Calculated properties

Within DFT (r2SCAN), Lu3Ga5O12 garnet is found to have a hydrogenic donor binding energy of 32.24 meV, a donor Bohr radius of 16.8 angstrom and a total (electronic + ionic) dielectric constant ε0 for screening of a point charge of 13.2.
Within DFT (r2SCAN), ordered Na0.2Li0.8H (space group R-3m, rhombohedral) is found to have a hydrogenic donor binding energy of 67.54 meV, a donor Bohr radius of 8.1 angstrom and a total (electronic + ionic) dielectric constant ε0 for screening of a point charge of 12.6.
Within DFT (r2SCAN), LiZnInO3 (space group Imm2) is found to have a hydrogenic donor binding energy of 9.92 meV, a donor Bohr radius of 34.3 angstrom and a total (electronic + ionic) dielectric constant ε0 for screening of a point charge of 21.2.
cadmium hafnate (space group R-3, rhombohedral) was studied in DFT (r2SCAN), where its hydrogenic donor binding energy equals 33.30 meV, its donor Bohr radius equals 14.0 angstrom and its total (electronic + ionic) dielectric constant ε0 for screening of a point charge equals 15.2.
stillwellite-type BaBAsO5 was studied in DFT (r2SCAN), where its hydrogenic donor binding energy equals 157.19 meV, its donor Bohr radius equals 5.8 angstrom and its total (electronic + ionic) dielectric constant ε0 for screening of a point charge equals 8.6.
Within DFT (r2SCAN), scandium gallium aluminum oxide (ScGa2AlO6) (space group R3, rhombohedral) is found to have a hydrogenic donor binding energy of 33.27 meV, a donor Bohr radius of 14.6 angstrom and a total (electronic + ionic) dielectric constant ε0 for screening of a point charge of 14.7.
Ba2InO3Cl (space group P4/nmm, tetragonal) was studied in r2SCAN+rVV10, where its hydrogenic donor binding energy equals 28.12 meV, its donor Bohr radius equals 14.9 angstrom and its total (electronic + ionic) dielectric constant ε0 for screening of a point charge equals 17.3.
Within DFT (r2SCAN), hexagonal YGaO3 (space group P63cm, hexagonal) is found to have a hydrogenic donor binding energy of 47.14 meV, a donor Bohr radius of 12.2 angstrom and a total (electronic + ionic) dielectric constant ε0 for screening of a point charge of 12.3.
Within DFT (r2SCAN), cadmium metaarsenate (space group P-31m, trigonal) is found to have a hydrogenic donor binding energy of 45.63 meV, a donor Bohr radius of 15.2 angstrom and a total (electronic + ionic) dielectric constant ε0 for screening of a point charge of 10.4.
sodium lutetium oxide (NaLuO2) (space group C2/c, monoclinic) was studied in DFT (r2SCAN), where its hydrogenic donor binding energy equals 37.25 meV, its donor Bohr radius equals 13.4 angstrom and its total (electronic + ionic) dielectric constant ε0 for screening of a point charge equals 14.3.
Within DFT (r2SCAN), barium cadmium zinc oxide (BaCdZnO3) (space group Imm2, orthorhombic) is found to have a hydrogenic donor binding energy of 5.33 meV, a donor Bohr radius of 43.5 angstrom and a total (electronic + ionic) dielectric constant ε0 for screening of a point charge of 31.5.
zinc phosphate (space group P-1, triclinic) was studied in DFT-PBEsol, where its hydrogenic donor binding energy equals 88.78 meV, its donor Bohr radius equals 8.8 angstrom and its total (electronic + ionic) dielectric constant ε0 for screening of a point charge equals 9.5.
inverse perovskite strontium lithium hydride (space group Pm-3m, cubic) was studied in DFT (r2SCAN), where its hydrogenic donor binding energy equals 31.39 meV, its donor Bohr radius equals 15.3 angstrom and its total (electronic + ionic) dielectric constant ε0 for screening of a point charge equals 14.9.
RaZnOSe (space group Cmcm, orthorhombic) was studied in DFT (r2SCAN), where its hydrogenic donor binding energy equals 13.06 meV, its donor Bohr radius equals 33.6 angstrom and its total (electronic + ionic) dielectric constant ε0 for screening of a point charge equals 16.2.
Within DFT (r2SCAN), kyanite-type Al2GeO5 is found to have a hydrogenic donor binding energy of 105.25 meV, a donor Bohr radius of 8.0 angstrom and a total (electronic + ionic) dielectric constant ε0 for screening of a point charge of 8.6.
barium zincate (space group P3121, trigonal) was studied in DFT (r2SCAN), where its hydrogenic donor binding energy equals 40.76 meV, its donor Bohr radius equals 13.0 angstrom and its total (electronic + ionic) dielectric constant ε0 for screening of a point charge equals 13.6.
barium gallate (space group P21, monoclinic) was studied in DFT (r2SCAN), where its hydrogenic donor binding energy equals 70.75 meV, its donor Bohr radius equals 10.0 angstrom and its total (electronic + ionic) dielectric constant ε0 for screening of a point charge equals 10.7.
Within DFT (r2SCAN), LiMg6Zn2ScO10 (space group C2/m, monoclinic) is found to have a hydrogenic donor binding energy of 37.42 meV and a donor Bohr radius of 13.6 angstrom.
Within DFT (r2SCAN), Ba2ScSbO6 (space group Fm-3m) is found to have a hydrogenic donor binding energy of 28.25 meV, a donor Bohr radius of 12.4 angstrom and a total (electronic + ionic) dielectric constant ε0 for screening of a point charge of 20.2.
rubidium lutetium oxide (RbLuO2) (space group R-3m, rhombohedral) was studied in DFT (r2SCAN), where its hydrogenic donor binding energy equals 66.17 meV, its donor Bohr radius equals 7.8 angstrom and its total (electronic + ionic) dielectric constant ε0 for screening of a point charge equals 14.0.
Within DFT (r2SCAN), potassium metaantimonate (space group R-3, rhombohedral) is found to have a hydrogenic donor binding energy of 181.31 meV, a donor Bohr radius of 6.0 angstrom and a total (electronic + ionic) dielectric constant ε0 for screening of a point charge of 7.0.
Ga15AlO16(OH)16 (space group Pm) was studied in DFT (r2SCAN), where its hydrogenic donor binding energy equals 57.08 meV, its donor Bohr radius equals 12.7 angstrom and its total (electronic + ionic) dielectric constant ε0 for screening of a point charge equals 9.9.
Within DFT (r2SCAN), alpha-sodium aluminate is found to have a hydrogenic donor binding energy of 128.93 meV, a donor Bohr radius of 7.3 angstrom and a total (electronic + ionic) dielectric constant ε0 for screening of a point charge of 7.8.
sodium magnesium hydride (space group R-3c, rhombohedral) was studied in DFT (r2SCAN), where its hydrogenic donor binding energy equals 39.99 meV, its donor Bohr radius equals 12.5 angstrom and its total (electronic + ionic) dielectric constant ε0 for screening of a point charge equals 14.7.